First-principles data

tetragonal Sr2SnRuO6 (strontium tin ruthenium oxide) (I4/m) by MACE-MPA-0 (machine-learned potential) -> ΔHf -2.10 eV/atom
corundum-type gallium oxide by PBE (remark: doubtful: it includes the strain energy of another functional's geometry) -> ΔHf -1.78 eV/atom [experiment: Ga2O3 (monoclinic, C2/m): formation enthalpy -1089.1 kJ/mol (298 K)]
monoclinic HfZr2Ti3N6 (hafnium zirconium titanium nitride) (Cm) by optB88-vdW (remark: doubtful: it includes the strain energy of another functional's geometry) -> ΔHf -2.12 eV/atom
rhombohedral Li4AgInSn2 intermetallic (R-3m) by PBE (remark: doubtful: it includes the strain energy of another functional's geometry) -> ΔHf -0.31 eV/atom
rhombohedral C3Si5 (R3m) by WC (remark: doubtful: it includes the strain energy of another functional's geometry) -> ΔHf 0.20 eV/atom
monoclinic W3MoSe2Te6 (Pm) by PBE+D3(BJ) -> ΔHf -0.22 eV/atom
monoclinic ZrWSi4 (zirconium tungsten silicide) (C2/m) by PET-MAD-S 1.6 (machine-learned potential) -> ΔHf -0.32 eV/atom
CdSnSTe (Amm2) by rev-vdW-DF2 -> ΔHf -0.36 eV/atom
trigonal Cd5ZnS5Se (P3m1) by PBE -> ΔHf -0.65 eV/atom
TiWN2 (P4/mmm) by PBE -> ΔHf -0.76 eV/atom
low quartz (silica) by RPBE (remark: doubtful: it includes the strain energy of another functional's geometry) -> ΔHf -2.68 eV/atom [experiment: formation enthalpy -910.94 kJ/mol (alpha, 298 K)]
monoclinic PbGe2SiS5 (Cm) by PET-OMat-S (machine-learned potential) -> ΔHf -0.28 eV/atom
orthorhombic MnFeNi2 intermetallic (Pmmm) by PBE -> ΔHf -0.01 eV/atom
tetragonal AlTaO4 (aluminum tantalate) (I41/a) by PBE -> ΔHf -2.87 eV/atom
In4GaAlN6 (P3m1) by PET-OMat-S (machine-learned potential) -> ΔHf -0.22 eV/atom
tetragonal HfV4Si3 (hafnium vanadium silicide) (I4/mcm) by rVV10 (remark: doubtful: it includes the strain energy of another functional's geometry) -> ΔHf -0.33 eV/atom
In3P2As (Cm), Cm order with 44% unlike pairs by PBEsol -> ΔHf -0.19 eV/atom
SmFe4Co5Ge4 (I4/mcm) by PBE -> ΔHf -0.26 eV/atom
tetragonal CuScSe2 (copper scandium selenide) (I-42d) by PBEsol (remark: doubtful: it includes the strain energy of another functional's geometry) -> ΔHf -0.92 eV/atom
orthorhombic MoPtNi intermetallic (Imm2) by MACE-MPA-0 (machine-learned potential) -> ΔHf -0.25 eV/atom
CrSb (P63/mmc), started as wurtzite by PBE -> ΔHf 0.41 eV/atom
trigonal Ge2Ga2S5 (P-3m1) by rev-vdW-DF2 -> ΔHf -0.51 eV/atom
KAlHf2O6 (Fm-3m) by r2SCAN (remark: doubtful: it includes the strain energy of another functional's geometry) -> ΔHf -2.57 eV/atom
rhombohedral Zr3CN (R3m) by SCAN (remark: doubtful: it includes the strain energy of another functional's geometry) -> ΔHf -1.27 eV/atom
tetragonal HfZr2MoO8 (hafnium zirconium molybdenum oxide) (P-4m2) by PBE -> ΔHf -2.97 eV/atom
InLiS (P4/mmm) by WC -> ΔHf -0.58 eV/atom
tetragonal ErS2 (erbium sulfide) (P4/nmm) by PET-OMat-S (machine-learned potential) -> ΔHf -1.65 eV/atom
Sr3BPO3 (P63/mmc) by optB86b-vdW (remark: doubtful: it includes the strain energy of another functional's geometry) -> ΔHf -2.51 eV/atom
cubic double perovskite ScBa2TaO6, ordering with P4/mmm symmetry, 100% of pairs unlike by PBE -> ΔHf -3.17 eV/atom
cubic Fe20Pd3As6 (iron palladium arsenide) (Fm-3m) by PBE -> ΔHf 0.08 eV/atom
orthorhombic Ti2IrCo5 intermetallic (Amm2) by MACE-MPA-0 (machine-learned potential) -> ΔHf -0.31 eV/atom
monoclinic EuInAlO4 (europium indium aluminum oxide) (C2) by PBE+U -> ΔHf -2.75 eV/atom